Computed values

Compound	Space group	Case	Theory	Remark	Lowest zone-center optical phonon frequency (negative if imaginary) [cm-1]
half-Heusler SnNiZr	-	-	DFT-PBEsol	-	198.9
tungsten oxide WO3	No. 221	-2% uniaxial strain along [110]	DFT-PBEsol	doubtful	-309.8
Co-Pt-Al compound CoPtAl5	No. 8	-	EAM (force field)	-	89.73
AlGaNP	No. 156	-	DFT (LDA)	-	75.69
GaInPAs	No. 115	+0.75% biaxial strain in the (001) plane	GFN1-xTB (tight binding)	-	33.11
barium carbide BaC8	No. 70	-	PET-OMAD-S (machine-learned potential)	-	-214.6
magnesium zinc oxide MgZnO2	No. 166	-1% uniaxial strain along [1-100]	rigid-ion Morse (force field)	-	194.1
strontium calcium tantalum oxide SrCaTa2O6	No. 121	-	MACE-MPA-0 (machine-learned potential)	-	-88.32
Fe5Mn3Pt2	R-3m	-	PET-OMat-S (machine-learned potential)	-	80.09
TiSSe	-	two-dimensional (2D) nanosheet, on the lattice of HfSSe	DFT (LDA)	-	46.83
antifluorite Mg2Ge	Fm-3m	-	DFT-r2SCAN	-	221.9
Li-Mg-Pt compound LiMg2Pt	No. 225	-	DFT-PBE	-	154.2